Calculated properties

1. Pt3In8Ga [Pm-3m]: r²SCAN Vzz(In) 5.72 ×10²¹ V/m², quadrupole asymmetry parameter for indium 0.00, magnitude of the In quadrupole coupling constant 107 MHz, highest In NQR frequency 17.8 MHz, Vzz(Ga) 0.00 ×10²¹ V/m²
2. Ru3Sc3As2P [P-62m, #189]: r²SCAN real part ε1 of the complex permittivity for 633 nm light 11, optical dielectric constant (imaginary part, 633 nm) 20
3. Ir5TiY4 [P4/mmm, #123]: r²SCAN Im ε_inter at ħω = 3 eV 12, Im ε_inter at ħω = 5 eV 11
4. AgPd2Mn [P4/mmm, #123]: r²SCAN average volume per atom 15.4 A^3/atom
5. Ru2ThGe2 [I4/mmm, #139]: r²SCAN electronic density of states at the Fermi level N(EF) 0.45 per eV per atom
6. Ti2PaK3Te6 [C2/m, #12]: r²SCAN+rVV10 degree of transport spin polarisation 100 %
7. In5PdMg6 [Cmmm, #65]: r²SCAN Vzz(Pd) 2.21 ×10²¹ V/m², quadrupole asymmetry parameter for palladium 0.48, magnitude of the Pd quadrupole coupling constant 35.3 MHz, highest Pd NQR frequency 10.2 MHz
8. SrAu3Ge2 [C2/m]: r²SCAN average volume per atom 21.4 A^3/atom
9. GaIn2Rh3 [Cmmm, #65]: r²SCAN ⟨ε2^inter⟩ (800–2500 nm) 20
10. Pt9PdZr2 [P4/mmm, #123]: r²SCAN CIELAB lightness L* 83, CIELAB red-green coordinate a* 0.00, b* value 5, chroma (C*ab) 5
11. GaIn2MnO6 [P1, #1]: HSE maximum absolute site-projected moment within Mn spheres 3.34 Bohr magnetons
12. MgGa2TeSe6 [C2/c]: r²SCAN+rVV10 theoretical direct band gap with SOC 1.08 eV
13. Rb3BP2 [C2/c, #15]: r²SCAN+rVV10 bulk modulus B 20 GPa
14. Ru2LaNaO8 [P1, #1]: r²SCAN formation energy relative to the convex hull 42 meV per atom, cohesive energy 5.05 eV per atom, mass density 5.11 g cm⁻³
15. LiNa2As2 [C2/m, #12]: HSE theoretical E_gap 0.00 eV
16. CsK2Sn2Br7 [Imm2]: r²SCAN+rVV10 average volume per atom 37.1 A^3/atom